Calculated properties

Compound	Symmetry	Functional	Result
Ru₄FeHf₃	No. 123	r2SCAN	magnetisation 0.41 T; spin polarisation at Fermi level 15 %
V5Ru4Pt	P4/mmm	r2SCAN	magnetisation 0.081 T; spin polarisation at Fermi level 28 %
Co₂K₃O₄	No. 15	r2SCAN+U	magnetisation 0.24 T
Pd₁₄RhMg	No. 38	r2SCAN	magnetisation 0.29 T; spin polarisation at Fermi level -57 %